{"formula": "Sc2GeTe", "sg": "R-3m", "xc": "DFT-PBEsol", "average DOS within approximately ±0.4 eV of the Fermi level [states/eV per atom]": 0.246}